First-principles data

At the HSE level, a B interstitial defect in 4H-SiC (P6_3mc) (4H polytype, charge +2, spin 1/2, about C3v symmetry, nucleus: C with 4 Si at 1.87 to 1.89 Å, 2.92 Å from the atom with the most spin, mean of 3 alike) shows an isotropic ¹³C hyperfine coupling a of 5.19 MHz, an axial ¹³C hyperfine coupling b (A∥ = a + 2b) of 1.43 MHz, a net spin on the atom (in its Voronoi cell) of 0.013 electrons, a net s spin on the atom (in its PAW sphere) of 0.001 electrons and a net p spin on the atom (in its PAW sphere) of 0.004 electrons.
At the HSE level, a defect pair of a C self-interstitial and a C self-interstitial in cubic diamond (C) (charge +1, spin 1/2, about C2h symmetry, nucleus: C with 4 C at 1.41 to 1.56 Å, 3.25 Å from the atom with the most spin, mean of 2 alike) shows an isotropic ¹³C hyperfine coupling a of 15.1 MHz, an axial ¹³C hyperfine coupling b (A∥ = a + 2b) of 2.82 MHz, a net spin on the atom (in its Voronoi cell) of 0.018 electrons, a net s spin on the atom (in its PAW sphere) of 0.002 electrons and a net p spin on the atom (in its PAW sphere) of 0.013 electrons.
According to DD-PBE0 on HSE06 geometries, a defect pair of C on the Si site and N on the O site in low quartz (SiO2) (charge 0, spin 1/2, about C1 symmetry, nucleus: C with 3 O at 1.39 Å and 1 N at 1.43 Å, part of the defect, 1.43 Å from the atom with the most spin) has an isotropic ¹³C hyperfine coupling a of -33.1 MHz, an axial ¹³C hyperfine coupling b (A∥ = a + 2b) of 2.12 MHz and a net spin on the atom (in its Voronoi cell) of -0.009 electrons.
According to r2SCAN on HSE06 geometries, a defect pair of C on the O site and a missing O atom in monoclinic HfO2 (charge -1, spin 1/2, on the O site with 4 Hf at a mean 2.20 Å and the O site with 3 Hf at a mean 2.08 Å, about C1 symmetry, nucleus: C with 4 Hf at 2.09 to 2.17 Å, part of the defect, 4.36 Å from the atom with the most spin) (remark: in a test radical the isotropic part was over 25% off the all-electron value) has an isotropic ¹³C hyperfine coupling a of 11.5 MHz and an axial ¹³C hyperfine coupling b (A∥ = a + 2b) of 4.53 MHz.